Calculated properties

According to DFT (r2SCAN), InAl3O6 in R3, No. 146 has a c44 of 110.5 GPa, a polycrystalline Poisson's ratio ν (Hill average) of 0.268, a longitudinal sound velocity vl (polycrystalline) of 8.715 km s⁻¹, a shear sound speed (polycrystalline) of 4.909 km s⁻¹ and a ΘD (elastic) of 769.8 K. At the DFT (PBEsol) level, CuAgZn4In2Se8 in Amm2 shows a volume of 23.9 Å3/atom. According to DFT (r2SCAN), the (0001) surface of Li5In4 in P-3m1 (8.8 Å film) has an electronic density of states near the Fermi level (within about 0.2 eV) of 0.247 states/eV per atom. According to MACE-MPA-0 (machine-learned potential), a neutral C vacancy defect (4-fold site) in InAl3C3 in P-6m2, No. 187 (28-atom cell, from the pure elements) has a defect formation enthalpy ΔHf of -1.56 eV. At the DFT (PBEsol) level, the (100) surface of ZrSiO4 in I-4m2 (3.7 Å film) shows a surface energy σ of 0.72 J/m^2. According to DFT (r2SCAN), the CrF3(10-10) surface in R-3c, No. 167 (5.7 Å film) has a largest atomic spin magnetic moment of 2.229 Bohr magnetons. According to DFT (PBEsol), substitutional C on the N site (site 5 of 6) in Ga5AlN6 in P3m1, No. 156 (1 in 24) has an a of 3.174 Å, a c of 15.53 Å, a mean dopant-site bond length (CN = 4) of 1.958 Å and a relative variation of the volume per atom of 0.652 %. At the DFT (PBEsol) level, the CoNiGe2(010) surface in Pmn21, No. 31 (5.3 Å film) shows an electronic density of states near the Fermi level (within about 0.2 eV) of 1.017 states/eV per atom. At the DFT (LDA) level, the Hg2ZnS2Se(11-20) surface in P3m1, No. 156 (4.2 Å film) shows an IP of 5.96 eV. At the PBE+D3 level, the (101) surface of LiCuS in P42/mmc (6.4 Å film) shows an IP of 3.49 eV. According to DFT (LDA), substitutional N on the C site (site 6 of 6) in SnSi5C6 in P3m1, No. 156 (16.7% N) (remark: doubtful: the moment doesn't fit the electron count, so bands are partly filled on this k-mesh) has a total spin magnetic moment of the cell of 0.571 Bohr magnetons and a largest atomic spin magnetic moment of 0.085 Bohr magnetons. At the DFT (PBE) level, Ti3TaSi8 in Cm shows an electronic density of states near the Fermi level (within about 0.4 eV) of 0.335 states/eV per atom.